Computed values

We ran HISS on the Be–O complex (Be_{C}–O_{C}) in cubic diamond (C) (spin state with total moment 0 μB for defect charge 0 and 1 μB for defect charge -1) (remark: such values missed their lab check) and found that its Eem for electron capture at q = 0 (vertical, if radiative) is 1.72 eV, its Franck-Condon photoionization energy for electron release from charge -1 is 4.33 eV, its Eem for hole capture at q = -1 (vertical, if radiative) is 1.69 eV and its E_abs for hole photoemission to the valence band from q = 0 (vertical) is 4.30 eV.